1. LaAgAu<sub>2</sub> (space group Fm-3m, cubic): r²SCAN average net Bader charge per La atom 1.67 e, average net Bader charge per Ag atom -0.07 e, average net Bader charge per Au atom -0.80 e
2. Ca<sub>4</sub>Bi<sub>6</sub>O<sub>13</sub> (space group Amm2, orthorhombic): r²SCAN average net Bader charge per Ca atom 1.59 e, average net Bader charge per Bi atom 1.78 e, average net Bader charge per O atom -1.31 e
3. YCrO<sub>4</sub>F (space group C2/m, monoclinic): r²SCAN average net Bader charge per Y atom 2.36 e, average net Bader charge per Cr atom 2.23 e, average net Bader charge per O atom -0.95 e, average net Bader charge per F atom -0.79 e
4. Y<sub>2</sub>RhIrSi<sub>4</sub> (space group Amm2, orthorhombic): r²SCAN average net Bader charge per Y atom 1.75 e, average net Bader charge per Rh atom -1.73 e, average net Bader charge per Ir atom -2.59 e, average net Bader charge per Si atom 0.20 e
5. Nb2FeB2 (space group Immm): r²SCAN average net Bader charge per Nb atom 1.17 e, average net Bader charge per Fe atom -0.14 e, average net Bader charge per B atom -1.10 e
6. Y5Ag4Au (space group P4/mmm): r²SCAN average net Bader charge per Y atom 1.62 e, average net Bader charge per Ag atom -1.56 e, average net Bader charge per Au atom -1.85 e
7. MgZrPt<sub>4</sub>Zn<sub>2</sub> (space group P4/mmm, tetragonal): r²SCAN average net Bader charge per Mg atom 1.64 e, average net Bader charge per Zr atom 1.87 e, average net Bader charge per Pt atom -1.14 e, average net Bader charge per Zn atom 0.52 e
8. BaTi6O12 (space group C2/m): r²SCAN+U average net Bader charge per Ba atom 1.70 e, average net Bader charge per Ti atom 2.28 e, average net Bader charge per O atom -1.28 e
9. Au2InGa2 (space group P63/mmc): r²SCAN average net Bader charge per Au atom -0.96 e, average net Bader charge per In atom 0.77 e, average net Bader charge per Ga atom 0.58 e
10. RbCdVBr<sub>6</sub> (space group C2, monoclinic): r²SCAN+U+rVV10 average net Bader charge per Rb atom 0.87 e, average net Bader charge per Cd atom 1.09 e, average net Bader charge per V atom 1.66 e, average net Bader charge per Br atom -0.60 e
11. HfVB<sub>4</sub> (space group Immm, orthorhombic): r²SCAN average net Bader charge per Hf atom 1.73 e, average net Bader charge per V atom 1.26 e, average net Bader charge per B atom -0.75 e
12. ZrNiRh<sub>2</sub> (space group P4/mmm, tetragonal): r²SCAN average net Bader charge per Zr atom 1.71 e, average net Bader charge per Ni atom -0.21 e, average net Bader charge per Rh atom -0.75 e
13. CaLaGa2 (space group Amm2): r²SCAN average net Bader charge per Ca atom 1.35 e, average net Bader charge per La atom 1.29 e, average net Bader charge per Ga atom -1.32 e
14. Cs<sub>3</sub>GaO<sub>3</sub> (space group C2/m, monoclinic): r²SCAN average net Bader charge per Cs atom 0.81 e, average net Bader charge per Ga atom 1.78 e, average net Bader charge per O atom -1.40 e
15. nickel diiodate (Ni(IO<sub>3</sub>)<sub>2</sub>) (space group P2<sub>1</sub>, monoclinic): r²SCAN average net Bader charge per Ni atom 1.40 e, average net Bader charge per I atom 2.71 e, average net Bader charge per O atom -1.14 e
16. Ba<sub>3</sub>Cd<sub>2</sub>As<sub>4</sub> (space group C2/m, monoclinic): r²SCAN+rVV10 average net Bader charge per Ba atom 1.32 e, average net Bader charge per Cd atom 0.34 e, average net Bader charge per As atom -1.16 e